DFT results

Within PBEsol, a neutral Ba vacancy defect in CdBaS2 (space group Pnma) (32-atom cell) is found to have an average outward displacement of the defect's nearest neighbors of 0.104 Å and a displacement d_max of the most displaced host atom of 0.401 Å.
Within vdW-DF-C09, the (110) surface of CdGeN2 (space group I-42d) (3.5 Å film) is found to have a conduction band minimum below the vacuum level of 3.99 eV.